| Formula | Symmetry | System | Theory | Remark | Result |
|---|---|---|---|---|---|
| MgRh$_{2}$NiC | P4/mmm, tetragonal | -2.4% biaxial strain in the (110) plane | OFR2 | - | average DOS within approximately ±0.2 eV of the Fermi level 0.267 states/eV per atom; elastic strain energy 16.29 meV/atom; average of the two in-plane principal stresses (tension taken as positive) -8.928 GPa |
| L12 Pt3In | Pm-3m | +1.6% biaxial strain in the (111) plane, other dimensions held | HSE | - | average DOS within approximately ±0.2 eV of the Fermi level 0.597 states/eV per atom; Fermi-surface average of v$_{F}$ 4.839 10⁵ m/s; elastic strain energy 12.06 meV/atom; average of the two in-plane principal stresses (tension taken as positive) 7.116 GPa |
| Zr4C2TeSe | P-6m2 | - | TPSS | - | average DOS within approximately ±0.2 eV of the Fermi level 0.221 states/eV per atom |
| AuInPd2 | P4mm | - | r²SCAN+D3(BJ)-ATM | - | average DOS within approximately ±0.2 eV of the Fermi level 0.327 states/eV per atom |
| Co4HfNbSi4 | Cmmm | +2.4% uniaxial strain along [100] | HSE | - | average DOS within approximately ±0.2 eV of the Fermi level 0.308 states/eV per atom; elastic strain energy 8.188 meV/atom; σ (uniaxial, tension positive) 8.347 GPa |
| Hf$_{3}$TiCN$_{3}$ | Amm2, orthorhombic | - | HSE | - | average DOS within approximately ±0.2 eV of the Fermi level 0.264 states/eV per atom |
| Mo$_{3}$RuN$_{4}$ | P$\bar{3}$m1, trigonal | - | LDA | - | average DOS within approximately ±0.2 eV of the Fermi level 0.591 states/eV per atom |
| PtNiCu$_{2}$ | I$\bar{4}$m2, tetragonal | - | r²SCAN | - | average DOS within approximately ±0.2 eV of the Fermi level 1.049 states/eV per atom; isotropically averaged Drude plasma energy 3.947 eV; ħω_p,ab 4.123 eV; unscreened plasma frequency along c 3.570 eV; orientation-averaged ρλ product 13.19 10⁻¹⁶ Ω m²; ab-plane ρ × λ 13.05 10⁻¹⁶ Ω m² |
| LaTi$_{2}$Zn | P4/mmm, tetragonal | - | LDA | doubtful | average DOS within approximately ±0.2 eV of the Fermi level 0.980 states/eV per atom |
| YAlB | Cmcm, orthorhombic | on the lattice of YAlC | AM05 | - | average DOS within approximately ±0.2 eV of the Fermi level 0.568 states/eV per atom |
| NaBaZr$_{2}$O$_{6}$ | P4/mmm, tetragonal | - | BEEF-vdW | - | average DOS within approximately ±0.2 eV of the Fermi level 0.600 states/eV per atom |
| MgHfZnGa | Pmmm, orthorhombic | +0.75% biaxial strain in the (010) plane | mBEEF | - | average DOS within approximately ±0.2 eV of the Fermi level 0.335 states/eV per atom; Fermi-surface average of v$_{F}$ 6.440 10⁵ m/s; elastic strain energy 1.578 meV/atom; average of the two in-plane principal stresses (tension taken as positive) 1.412 GPa |
| SrAg$_{2}$Au$_{2}$ | I4/mmm, tetragonal | - | sX-LDA | - | average DOS within approximately ±0.2 eV of the Fermi level 0.347 states/eV per atom |
| SrCaMg$_{4}$Si$_{2}$Sn$_{2}$ | Amm2, orthorhombic | - | BEEF-vdW | - | average DOS within approximately ±0.2 eV of the Fermi level 0.348 states/eV per atom |
| Ti$_{3}$SnC | Pm$\bar{3}$m, cubic | - | GAM | - | average DOS within approximately ±0.2 eV of the Fermi level 1.151 states/eV per atom; polycrystalline shear modulus in the Voigt-Reuss-Hill approximation 34.23 GPa; modulus of elasticity (Hill average) 95.47 GPa; elastic stiffness c11 171.4 GPa; elastic stiffness c12 140.1 GPa; elastic stiffness c44 57.38 GPa |
| Ta$_{2}$Ir | I4/mmm, tetragonal | - | LDA | - | average DOS within approximately ±0.2 eV of the Fermi level 0.829 states/eV per atom; Fermi-surface average of v$_{F}$ 5.199 10⁵ m/s |
| SrNiMn$_{2}$ | R3m, rhombohedral | - | LDA | not the ground state | average DOS within approximately ±0.2 eV of the Fermi level 1.170 states/eV per atom; Fermi-surface average of v$_{F}$ 2.056 10⁵ m/s; degree of spin polarisation around E$_{F}$ -57.66 %; highest spin magnetic moment among all atomic sites 3.421 Bohr magnetons |
| MoW$_{2}$AlN$_{4}$ | P3m1, trigonal | - | r²SCAN+SOC | - | average DOS within approximately ±0.2 eV of the Fermi level 0.559 states/eV per atom |
| CV$_{2}$ | P$\bar{3}$m1, trigonal | -1.2% uniaxial strain along [11-20] | LDA | - | average DOS within approximately ±0.2 eV of the Fermi level 0.550 states/eV per atom; elastic strain energy 1.652 meV/atom; σ (uniaxial, tension positive) -4.343 GPa |
| RhCu$_{3}$ | Pmm2, orthorhombic | - | HISS | - | average DOS within approximately ±0.2 eV of the Fermi level 0.461 states/eV per atom |
| FePt2Ni | P4/mmm | -0.5% biaxial strain in the (001) plane | r²SCAN+rVV10 | - | average DOS within approximately ±0.2 eV of the Fermi level 0.597 states/eV per atom; Fermi-surface average of v$_{F}$ 4.349 10⁵ m/s; degree of spin polarisation around E$_{F}$ -54.18 %; highest spin magnetic moment among all atomic sites 3.441 Bohr magnetons |
| Ba$_{2}$Al$_{4}$Si$_{3}$Sn | P$\bar{4}$m2, tetragonal | - | GGA-PBEsol | - | average DOS within approximately ±0.2 eV of the Fermi level 0.371 states/eV per atom; polycrystalline shear modulus in the Voigt-Reuss-Hill approximation 21.36 GPa; modulus of elasticity (Hill average) 57.30 GPa; elastic stiffness c11 73.83 GPa; elastic stiffness c12 61.83 GPa; elastic stiffness c13 40.36 GPa |
| ZrSb2 | P4/nmm | - | r²SCAN | - | average DOS within approximately ±0.2 eV of the Fermi level 0.387 states/eV per atom; isotropically averaged Drude plasma energy 4.246 eV; ħω_p,ab 4.971 eV; unscreened plasma frequency along c 2.158 eV; orientation-averaged ρλ product 19.11 10⁻¹⁶ Ω m²; ab-plane ρ × λ 14.24 10⁻¹⁶ Ω m² |
| PbAgBi | P6$_{3}$mc, hexagonal | - | HISS | - | average DOS within approximately ±0.2 eV of the Fermi level 0.187 states/eV per atom; polycrystalline shear modulus in the Voigt-Reuss-Hill approximation 15.70 GPa; modulus of elasticity (Hill average) 42.41 GPa; elastic stiffness c11 73.53 GPa; elastic stiffness c12 49.34 GPa; elastic stiffness c13 36.45 GPa |